* ordered Sn0.2Ge0.8Se (space group C2/m, No. 12): GAM formation energy from the elements -0.1 eV per atom
* Sn3Se2Te4 (space group P-3m1): HSE06+D3(BJ) (remark: doubtful: it includes the strain energy of another functional's geometry) formation energy from the elements -0.1 eV per atom
* B4AlP3Sb2 (space group Imm2, No. 44): SG4 (remark: doubtful: it includes the strain energy of another functional's geometry) formation energy from the elements 0.1 eV per atom
* MgSc3S (space group Cmcm, No. 63): PBEsol (remark: doubtful: it includes the strain energy of another functional's geometry) formation energy from the elements -0.8 eV per atom
* Ba3Bi2 (space group R-3c, No. 167): MACE-MPA-0 (machine-learned potential) formation energy from the elements -0.8 eV per atom
* Li2Ba7Sn2P12O40 (space group P-1, No. 2): r2SCAN+rVV10 formation energy from the elements -2.8 eV per atom
* TiV3Si2C6 (space group P3m1, No. 156): HSE06 (remark: doubtful: it includes the strain energy of another functional's geometry) formation energy from the elements 0.0 eV per atom
* PtCo5Al6 (space group Cmmm, No. 65): PET-OMat-S (machine-learned potential) formation energy from the elements -0.7 eV per atom
* Ca4PdSe6 (space group R-3c, No. 167): WC (remark: doubtful: it includes the strain energy of another functional's geometry) formation energy from the elements -1.5 eV per atom
* HfPdAuAl (space group F-43m): MACE-MPA-0 (machine-learned potential) formation energy from the elements -0.7 eV per atom
* ordered ZnS0.5Se0.5 (space group R3m, No. 160): MACE-MPA-0 (machine-learned potential) formation energy from the elements -0.8 eV per atom
* AuPd2Sn2 (space group Pmma, No. 51): PBEsol formation energy from the elements -0.4 eV per atom
* Sc4Ag2AuAl (space group R-3m): r2SCAN formation energy from the elements -0.5 eV per atom
* ordered V2NbMo0.5W0.5Se8 (space group Amm2, No. 38): rVV10 formation energy from the elements -0.6 eV per atom
* CsKCu2C4 (space group P4/mmm): SevenNet-0 (machine-learned potential) formation energy from the elements 0.2 eV per atom
* In3Al2BAs6 (space group P3m1, No. 156): MACE-MPA-0 (machine-learned potential) formation energy from the elements -0.1 eV per atom
* Ge13Sn3 (space group R3m): PBEsol formation energy from the elements 0.0 eV per atom
* CeY2In3 (space group P4/mmm, No. 123): PBEsol formation energy from the elements -0.5 eV per atom
* ordered Ba0.25Sr0.75ZrO3 (space group Amm2, No. 38): r2SCAN formation energy from the elements -3.6 eV per atom
* HfCo6Ge6 (space group P6/mmm, No. 191): r2SCAN formation energy from the elements -0.2 eV per atom
* AgCd2AlS4 (space group I-42m, No. 121): PET-MAD-S 1.6+D3(BJ) (machine-learned potential) formation energy from the elements -0.9 eV per atom
* Ta2PdSb3 (space group P-4m2): PET-OMat-S (machine-learned potential) formation energy from the elements -0.1 eV per atom
* Sn3Zn4SeTe6 (space group C2/m, No. 12): PBEsol formation energy from the elements -0.2 eV per atom
* In2B2N3P (space group R3m, No. 160): rev-vdW-DF2 formation energy from the elements 0.0 eV per atom
* FeCo9Pd2 (space group P3m1, No. 156): PBEsol formation energy from the elements 0.1 eV per atom
* U2Ir2In (space group P4/mbm, No. 127): HSE06 (remark: doubtful: it includes the strain energy of another functional's geometry) formation energy from the elements -0.8 eV per atom
* Na2La2BiCl5 (space group I4/mmm, No. 139): r2SCAN+rVV10 (remark: doubtful: it includes the strain energy of another functional's geometry) formation energy from the elements -2.0 eV per atom
* Mo2FePt9 (space group P4/mmm): BEEF-vdW formation energy from the elements -0.2 eV per atom
* CaLaMg4Cu4 (space group P-1, No. 2): HSE06 formation energy from the elements -0.1 eV per atom
* Sr2Pt3ZnGe4 (space group P-4m2, No. 115): optB88-vdW formation energy from the elements -0.7 eV per atom
* In3Ga2N3Sb2 (space group Imm2, No. 44): SevenNet-0 (machine-learned potential) formation energy from the elements 0.0 eV per atom
* AuSnBi (space group F-43m, No. 216): PET-OMat-S (machine-learned potential) (remark: doubtful: it includes the strain energy of another functional's geometry) formation energy from the elements -0.1 eV per atom